Calculated properties

| Crystal | Case | Method | Remark | Result |
|---|---|---|---|---|
| a-Si<sub>3</sub>N<sub>4</sub> slab terminated by NH<sub>2</sub> (4.3 nm⁻²) and NH (4.3 nm⁻²) | reaction Mo(CO)6 → Mo(CO)5* + CO at a full inhibitor layer of HCOOH (bound by HCOOH + NH2* → CHO2* + NH3; 4.3 per nm²), 1.16 nm² supercell | r2SCAN+rVV10 | not checked against measurements; its edge-sharing tetrahedra may be unusually reactive; one patch of a glass that a learned potential made; the separated products may be too high; the slab has a lower form | reaction energy including product desorption, relative to the separated reactants 0.74 eV |
| step from cyclo[CH(O)CH<sub>2</sub>CH<sub>2</sub>CHCHCH<sub>2</sub>CH<sub>2</sub>CH]* and O* (initial state) to cyclo[CCH<sub>2</sub>CH<sub>2</sub>CH(O)CHCH<sub>2</sub>CH<sub>2</sub>CH]* and OH* (final state) on the Rh(211) facet | - | optB88-vdW//rev-vdW-DF2 | not checked against measurements | reaction energy at infinite separation of the adsorbed species -0.36 eV |
| ScI* + H* → Sc* + HI* over the Al/Sc-terminated Al<sub>3</sub>Sc (111) surface | - | optB88-vdW//rev-vdW-DF2 | this method puts whole depositions too far uphill | reaction energy at infinite separation of the adsorbed species 2.73 eV |
| CH<sub>3</sub>NC* + O* → CH<sub>2</sub>NC* + OH* step on the (110) surface of Mo | - | optB88-vdW//rev-vdW-DF2 | not checked against measurements | reaction energy at infinite separation of the adsorbed species 1.19 eV |
| otherwise clean Ge(001)-2×1 with in-plane strain ε∥ = −1.5% | reaction H* + H* → H2(g) (recombinative desorption) at the two atoms of one dimer (Ge-H and Ge-H), 2.48 nm² surface cell | RPBE//r2SCAN+rVV10 | not checked against measurements; other bonds change too; the surface rearranged as it relaxed | reaction energy with products at infinite separation 0.66 eV; energy of reaction to the adsorbed products (desorption not included) 0.70 eV; desorption energy E<sub>des</sub> (gaseous product) -0.03 eV |
| clean W(110) | reaction [C4H7O]* + Mo(NtBu)2(NMe2)2 → NMe2* + [C4H7O]Mo(NtBu)2(NMe2)* (Mo(NtBu)2(NMe2)2 = bis(tert-butylimido)bis(dimethylamido)molybdenum) at a full inhibitor layer of butanal (bound by butanal → C4H7O* + ½ H2; 4.0 per nm²), less one molecule per cell,, 1.48 nm² supercell | r2SCAN+rVV10 | not checked against measurements | ΔE, separated reactants → adsorbed products -0.43 eV |
| reaction Ru(cymene)* → Ru(cyclo[C(CH(CH2)(CH3))CHCHC(CH3)CHCH])* + H* on Ru(10-15) | cymene: p-cymene | rev-vdW-DF2 | this method puts whole depositions too far uphill | reaction energy at infinite separation of the adsorbed species -0.36 eV |
| clean Cu(111) | reaction OctPO3H2 → C8H18O3P* + H* (by C-H scission; OctPO3H2 = octylphosphonic acid), 1.48 nm² supercell | r2SCAN+rVV10 | not checked against measurements | ΔE, separated reactants → adsorbed products -1.01 eV |